We ran DFT-r2SCAN on Sc$_{3}$BC$_{3}$ (No. 123) and found that its cell length a is 3.338 Å and its c is 7.743 Å. We ran DFT-PBEsol on neutral antisite Pd on the Sr sublattice (20-fold site) in SrPd$_{2}$Zn (No. 12) (36-atom cell, from the pure elements) and found that its formation enthalpy is 1.83 eV. We ran HSE12s on an Y-for-La substitution (3-fold site) in La$_{5}$Pt$_{2}$Sn (No. 69) (1 in 20) and found that its DOS near E$_{F}$ (about ±0.4 eV) is 0.795 states/eV per atom. When the (001) NbVB surface (No. 139) (13.0 Å film) is calculated with DFT-r2SCAN, the surface energy γ is 3.16 J m⁻². We ran DFT (LDA) on AlGaTe$_{5}$ (No. 82) and found that its formation energy per atom is -0.26 eV per atom. We ran DFT-PBEsol on a Li-for-Mg substitution in MgW$_{2}$O$_{6}$ (No. 31) (1 in 4) and found that its DOS near E$_{F}$ (about ±0.4 eV) is 0.294 states/eV per atom. We ran DFT-HSE06 on Zn$_{4}$P$_{2}$SbAs$_{5}$ (No. 8) and found that its computed VBM–CBM gap is 0.63 eV. When neutral interstitial In in BaMg$_{4}$In$_{8}$ (No. 12) (26-atom cell, from the pure elements) is calculated with GAM (remark: doubtful: it includes the strain energy of another functional's geometry), the formation enthalpy is 2.77 eV. We ran PET-OMat-S (machine-learned potential) on InGa4P5 (I-4m2) and found that its K$_{0}$ is 72 GPa. We ran DFT-r2SCAN on ScPd$_{6}$Bi (No. 123) and found that its computed VBM–CBM gap is 0.00 eV. We ran DFT-HSE06 on a neutral As vacancy (site 1 of 3) in Ga3B3NAs5 (P2) (24-atom cell) and found that its computed highest occupied to lowest unoccupied eigenvalue gap is 0.000 eV. We ran DFT-r2SCAN on a vanadium-for-Cu substitution in Cu$_{3}$AsS$_{4}$ (No. 215) (1 in 12) and found that its cell length a is 5.306 Å, its average nearest-neighbor distance at the 4-coordinate dopant site is 2.179 Å and its relative variation of the volume per atom is 2.683 %. We ran r²SCAN+SOC on Au2Ag7Sn3 (Amm2) (remark: doubtful) and found that its DOS near E$_{F}$ (about ±0.4 eV) is 0.303 states/eV per atom. We ran HSE12s on the (100) orthorhombic TiPd martensite surface (11.3 Å film) and found that its DOS near E$_{F}$ (about ±0.2 eV) is 0.805 states/eV per atom. When an Al-for-Ga substitution in LaCu$_{2}$GaGe (No. 129) (25% Al) is calculated with DFT-HSE06, the DOS near E$_{F}$ (about ±0.4 eV) is 0.328 states/eV per atom. We ran PBEsol+DMFT on the (11-20) CrTi$_{2}$ZrN$_{4}$ surface (No. 160) (4.6 Å film) and found that its largest paramagnetic-state d-shell local moment at long times is 1.494 μB and its maximum short-time (τ = 0) d-shell moment is 2.221 μB. We ran DFT-r2SCAN on the (100) D022-TiNi$_{3}$ surface (5.3 Å film) and found that its DOS near E$_{F}$ (about ±0.2 eV) is 0.990 states/eV per atom. We ran SG4 on a Bi-for-Te substitution in Zn$_{2}$SeTe (No. 122) (1 in 8) and found that its computed widest DOS gap near the Fermi level E$_{F}$ is 0.861 eV and its computed highest occupied to lowest unoccupied eigenvalue gap is 0.000 eV. As measured, undoped ZnSe0.5Te0.5 (alloy, F-43m) has a band gap of 2.3 eV. We ran GAM on neutral antisite Hf on the Ir sublattice (site 2 of 2) in HfMnIr$_{2}$ (No. 47) (32-atom cell) and found that its DOS near E$_{F}$ (about ±0.4 eV) is 0.481 states/eV per atom, its net spin magnetic moment per cell is 0.002 μB and its largest local magnetic moment (spin contribution) is 3.765 μB. We ran DFT-PBEsol on a neutral missing Sc atom (next to 2 As and 4 Te) in Sc$_{4}$AsTe$_{4}$ (No. 12) (27-atom cell, from the pure elements) and found that its formation enthalpy is 3.21 eV. We ran DFT-HSE06 on CuIn$_{2}$S$_{2}$Se$_{2}$ (No. 5) and found that its DOS near E$_{F}$ (about ±0.4 eV) is 0.522 states/eV per atom. When the (110) surface of RaSrCdSb2 (Cmc21) (9.4 Å film) is calculated with DFT-HSE06, the ionization potential (IP) is 3.27 eV. When the (100) TiPd$_{2}$Au$_{4}$ surface (No. 12) (13.5 Å film) is calculated with DFT-PBEsol, the DOS near E$_{F}$ (about ±0.2 eV) is 0.581 states/eV per atom. When the (110) surface of ScIrCoIn (F-43m) (8.9 Å film) is calculated with r²SCAN+rVV10, the surface energy γ is 2.00 J m⁻². We ran HSE03 on Cs$_{2}$PdHgCl$_{6}$ (No. 139) and found that its computed VBM–CBM gap is 2.63 eV. We ran HSE12s on the (110) HfPd$_{2}$Ag surface (No. 123) (4.8 Å film) and found that its computed VBM–CBM gap is 0.00 eV. We ran DFT-HSE06 on the (110) molybdenum diarsenide surface (No. 36) (9.3 Å film) and found that its electron work function is 4.89 eV. When a Cr-for-Si substitution (site 2 of 3) in HP2-silicon disulfide (1 in 12) is calculated with DFT (LDA) (remark: doubtful: it includes the strain energy of another functional's geometry), the substitutional energy is 1.44 eV. We ran DFT-HSE06 on the (110) HfPd$_{5}$In$_{4}$ surface (No. 123) (9.4 Å film) (remark: doubtful: it includes the strain energy of another functional's geometry) and found that its surface energy γ is 0.99 J m⁻². We ran HSE12 on Ti$_{2}$Co$_{4}$Al$_{3}$ (No. 164) and found that its DOS near E$_{F}$ (about ±0.4 eV) is 0.214 states/eV per atom, its spin polarisation in the vicinity of the Fermi level is 51.17 % and its largest local magnetic moment (spin contribution) is 1.776 μB. We ran DFT-r2SCAN on a Se-for-Ni substitution in spinel nickel germanate (1 in 8) and found that its computed widest DOS gap near the Fermi level E$_{F}$ is 0.934 eV and its computed highest occupied to lowest unoccupied eigenvalue gap is 0.934 eV. When the (11-20) Sr$_{3}$Ca$_{5}$ surface (No. 166) (4.0 Å film) is calculated with DFT-r2SCAN, the surface energy γ is 0.51 J m⁻².